With HSE06 on r2SCAN geometries, we obtain for a Zn atom (bonded to 5 O; to 4 O without the defect; 2.41 Å from the defect) at interstitial H (charge -1; as a hydroxyl; nearest metals Zn at 2.4 Å, Ga at 2.5 Å, In at 2.5 Å, In at 2.8 Å and Ga at 3.2 Å) in low-density amorphous InGaZnO4 (5.53 g/cm³) (remark: such values missed their lab check; a learned potential made the glass; metals trap two of the electrons, and in HSE06 such forms are almost never as stable as charge +1; includes a lasting rearrangement of the glass) a ⁶⁷Zn NMR quadrupolar coupling parameter C_Q of -18.6 MHz.